Simulation summary

| compound | space group | case | theory | remark | result | experiment |
|---|---|---|---|---|---|---|
| triclinic CuCs$_3$F$_6$ | P$\bar{1}$ | neutral Cs monovacancy (V$_{\mathrm{Cs}}$) (8-fold site), relative to the pure elements, supercell of 30 atoms | SevenNet-0 (machine-learned potential) | doubtful | defect formation enthalpy ΔH$_f$ 4.2 eV | - |
| KSbO3 | Fd-3m | Ti substituting for Sb, 1 in 8 | LDA+U | - | net magnetic moment of the simulation cell (spin only) 1 Bohr magnetons; largest single-site spin moment (m$_{max}$) 0.123 Bohr magnetons | - |
| trigonal In$_3$PdCa$_3$Ge$_2$ | P31m | As substitutional on Ge (As$_{\mathrm{Ge}}$), substituted fraction x = 1/6 | r2SCAN | - | lattice parameter a 7.376 Å; cell length c 4.394 Å; mean distance between the dopant and its 9 nearest neighbours 3.044 Å; change in cell volume per atom 0.086 % | - |
| CaIr2RhAl4 | R-3m | (10-10) surface, 6.1 Å film | HSE06 | - | vacuum work function 3.1 eV | - |
| Au12Ge | Im-3 | Pd substituting for Au, 1 in 24 | MS-B86bl | doubtful | electronic density of states near the Fermi level (within about 0.4 eV) 0.361 states/eV per atom | - |
| MnCu4In | P63mc | (10-10) surface, 4.2 Å film | PBEsol | - | mean nearest-neighbour distance 2.489 Å; film thickness (nucleus to nucleus) 2.968 Å; minimum distance between any two atoms 2.375 Å | - |
| trigonal SrBa$_2$S$_3$ | P$\bar{3}$m1 | - | AM05 | - | ΔH$_f$ -2.2 eV/atom | - |
| monoclinic ordered In$_{0.625}$Ga$_{0.375}$As | Pm | Te substitutional on As (Te$_{\mathrm{As}}$) (site 4 of 8), substituted fraction x = 1/16 | HSE06 | - | computed largest gap near E$_F$ 0.402 eV; computed electronic gap between occupied and empty levels 0.000 eV | - |
| orthorhombic Al$_4$PtCa | Cmcm | - | vdW-DF-cx | - | electronic density of states near the Fermi level (within about 0.4 eV) 0.316 states/eV per atom | - |
| VO$_2$(R) | - | Se substitutional on O (Se$_{\mathrm{O}}$), 12.5% Se-doped | r2SCAN | - | electronic density of states near the Fermi level (within about 0.4 eV) 0.271 states/eV per atom; spin polarisation in the vicinity of the Fermi level 99.55 %; net magnetic moment of the simulation cell (spin only) 4 Bohr magnetons; largest single-site spin moment (m$_{max}$) 1.122 Bohr magnetons | - |
| rhombohedral VSe$_2$H | R3m | ultrathin sheet, 3 ML | HSE06+D3(BJ) | - | computed lowest direct band-gap energy E$_{dir}$ 2.458 eV | - |
| MgSc2CSn | P2/m | Cd substituting for Mg, 1 in 6 | r²SCAN-L | doubtful: it includes the strain energy of another functional's geometry | substitutional energy 1.2 eV | - |
| BaSO4 | Pnma | (001) surface, 10.7 Å film | r2SCAN | - | EA 0.8 eV | - |
| tetragonal Ga$_2$SbS$_4$(100) slab | I4/m | d$_{slab}$ = 14.4 Å | rev-vdW-DF2 | - | electronic density of states near the Fermi level (within about 0.2 eV) 0.656 states/eV per atom | - |
| monoclinic Zn$_3$MgSSe$_3$(010) slab | Cm | d$_{slab}$ = 4.0 Å | PBEsol | - | ionization potential (IP) 6.2 eV | - |
| triclinic Au$_2$GeBi$_2$(100) slab | P$\bar{1}$ | d$_{slab}$ = 7.9 Å | PBEsol | - | computed VBM–CBM gap 0.0 eV | - |
| tetragonal Zn$_5$Zr$_4$Ca(101) slab | P4/mmm | d$_{slab}$ = 13.2 Å | PBEsol | - | surface energy per unit area 1.7 J/m² | - |
| orthorhombic Ni$_4$PtCo$_2$(100) slab | Imm2 | d$_{slab}$ = 3.8 Å | BEEF-vdW | doubtful: it includes the strain energy of another functional's geometry | surface energy per unit area 2.1 J/m² | - |
| InAsS$_3$ | - | neutral S monovacancy (V$_{\mathrm{S}}$) (next to 1 As and 2 In) in a sheet, 20-atom simulation cell | HSEsol | doubtful | ionization potential (IP) 5.9 eV | - |
| monoclinic NaOH | - | - | HSE06 | - | computed largest gap near E$_F$ 4.792 eV; computed electronic gap between occupied and empty levels 4.792 eV | - |
| pyrite-type SiN$_2$(110) slab | - | d$_{slab}$ = 7.9 Å | HSE06 | - | computed lowest direct band-gap energy E$_{dir}$ 1.966 eV | - |
| Sr2SbSnAs | P-1 | Si substituting for As, 1 in 6 | HSE06 | - | substitutional energy 2.6 eV | - |
| MgCu9In2 | C2/m | - | r2SCAN | - | electronic density of states near the Fermi level (within about 0.4 eV) 0.363 states/eV per atom | - |
| hexagonal Co$_{12}$Mo$_2$TaTi | P$\bar{6}$m2 | neutral Ti-on-Mo antisite (Ti$_{\mathrm{Mo}}$), 48-atom simulation cell | OFR2 | - | electronic density of states near the Fermi level (within about 0.4 eV) 0.986 states/eV per atom | - |
| rhombohedral Mg$_2$TeCl$_2$ | R$\bar{3}$m | - | MACE-MPA-0+D3(BJ) (machine-learned potential) | - | shear modulus (VRH average) 10.57 GPa; E$_{Hill}$ 26.40 GPa; C$_{11}$ 54.04 GPa; C$_{12}$ 14.94 GPa; C$_{13}$ 6.35 GPa; C$_{33}$ 18.52 GPa | - |
| monoclinic Ga$_3$PAs$_2$ | Pm | neutral Ga-on-As antisite (Ga$_{\mathrm{As}}$) (site 2 of 4), relative to the pure elements, supercell of 24 atoms | r2SCAN | doubtful | defect formation enthalpy ΔH$_f$ 2.0 eV | - |
| monoclinic Au$_2$Ca$_4$Sr(001) slab | P2$_1$/m | d$_{slab}$ = 8.1 Å | HSE12s+SOC | - | computed VBM–CBM gap 0.0 eV | - |
| tetragonal Zn$_5$Cu$_4$(110) slab | I4/mmm | d$_{slab}$ = 11.2 Å | AM05 | - | computed VBM–CBM gap 0.0 eV | - |
| monoclinic ZrHf$_5$N$_4$O$_6$ | Cm | neutral Hf monovacancy (V$_{\mathrm{Hf}}$) (site 4 of 5), 32-atom simulation cell | optB86b-vdW | - | net magnetic moment of the simulation cell (spin only) 2 Bohr magnetons | - |
| hexagonal CsBr | P6$_3$/mmc | - | HSE06 | - | computed VBM–CBM gap 5.1 eV | CsBr (CsCl type, Pm-3m): band gap = 7.3 eV (mostly low-temperature values) |
| cubic Cu$_7$P | Fm$\bar{3}$m | neutral Cu monovacancy (V$_{\mathrm{Cu}}$) (next to 10 Cu and 2 P), 32-atom simulation cell | r2SCAN | - | electronic density of states near the Fermi level (within about 0.4 eV) 0.272 states/eV per atom | - |
| SnHfSe3 | P21/m | sheet, 1 layer | N12-SX | - | ionization potential (IP) 5.1 eV | - |